PdRu₃Mn₈ (#123) was studied in GGA-PBEsol (remark: doubtful), where its lowest zone-center optical phonon frequency (negative if imaginary) equals 69.81 cm⁻¹.
Within vdW-DF, Sb₂S₂Se (#160) is found to have an average volume per atom of 29 Å3/atom.
SnGe2SeTe2 (P-3m1) (+1% biaxial strain in the (11-20) plane) was studied in r²SCAN, where its average DOS within approximately ±0.2 eV of the Fermi level equals 0.023 states/eV per atom, its E(ε) − E(0) equals 1.697 meV/atom and its avg. in-plane stress (+ = tension) equals 1.081 GPa.
Pd₂Se₃ (#166) was studied in rev-vdW-DF2, where its average volume per atom equals 20 Å3/atom.
Within MEAM (force field), AlPt₇ (#225) is found to have an average volume per atom of 15 Å3/atom.
Within GGA-PBEsol, K₃SeO₄F (#140) is found to have an E_form of -1.7 eV atom⁻¹.
Within MS-B86bl, PdGeSi (#129) is found to have an E_form of -0.1 eV atom⁻¹.
Within GGA-PBEsol, AlTlPo₂ (#140) (biaxially strained by +3% in the (001) plane) is found to have an average volume per atom of 33 Å3/atom.
Within r²SCAN, SnSi5Ge6 (C222) is found to have an average volume per atom of 22 Å3/atom.
Within r²SCAN, Bi₂Sr₅OSe (#123) is found to have an E_form of -1.8 eV atom⁻¹.
C₁₀H₁₆O₅ (#1) was studied in RS-DDH, where its calculated energy gap equals 9.2 eV.
Within r²SCAN, CmCl₃ (#176) (strained +2.4% in shear between [112̄0] and [11̄00]) is found to have a highest spin moment of any atom of 6.775 μ_B, an E(ε) − E(0) of 0.762 meV/atom and a shear stress τ of 0.405 GPa.
HgAg₂Br₂I₂ (#1) was studied in GGA-PBEsol, where its directional harmonic mean hole mass ⟨1/mh*⟩⁻¹ equals 0.469 m_e, its Hill shear modulus equals 5.09 GPa, its Hill-averaged Young's modulus equals 13.62 GPa, its Hill-averaged Poisson ratio equals 0.338 and its longitudinal acoustic velocity (polycrystalline average) equals 1.878 km/s.
Within MACE-MPA-0 (machine-learned potential), Ga₂InB₂Sb₅ (#160) is found to have an average volume per atom of 26 Å3/atom.
Lu₆O₃N₂ (#12) (ε_biax = +1.5% in the (100) plane, all other strains zero) was studied in HSE12, where its average DOS within approximately ±0.4 eV of the Fermi level equals 0.278 states/eV per atom.
Within GGA-PBEsol, BiAu₂Ba₄P (#47) is found to have an E_form of -0.9 eV atom⁻¹.